Simulation summary

Crystal; System; Method; Remark; Result
Ga vacancy (V_Ga) near the heterojunction of pseudomorphic Al₀.₂₅Ga₀.₇₅N with GaN(0001); 6.1 Å into the Al0.25Ga0.75N from interface 2, the N face, (000-1), of GaN against Al0.25Ga0.75N, at a site bonded to 4 N; hybrid DFT (HSE06); "one site in one model; one charge is only metastable; the defect moves or rebonds away from this site; includes a wider rearrangement of the stack; not converged with the cell's size; this method missed its lab check"; "defect transition level above the valence band of GaN for charge +4 → +3, without lattice relaxation after the transition 0.70 eV; relaxation energy after the vertical transition from charge +4 to +3 0.72 eV; mass-weighted displacement ΔQ between charge states +4 and +3 1.9 amu^½ Å"
V_Al near the interface of coherently strained Al₀.₅Ga₀.₅N on GaN(0001); 6.0 Å into the Al0.5Ga0.5N from interface 2, the N face, (000-1), of GaN against Al0.5Ga0.5N, at a site bonded to 4 N; hybrid DFT (HSE06); "one site in one model; this method missed its lab check"; "defect transition level above the valence band of GaN for charge -1 → -2, without lattice relaxation after the transition 2.23 eV; relaxation energy after the vertical transition from charge -1 to -2 0.60 eV; defect transition level above the valence band of GaN for charge -2 → -1, without lattice relaxation after the transition 1.06 eV; relaxation energy after the vertical transition from charge -2 to -1 0.57 eV; mass-weighted displacement ΔQ between charge states -1 and -2 1.5 amu^½ Å"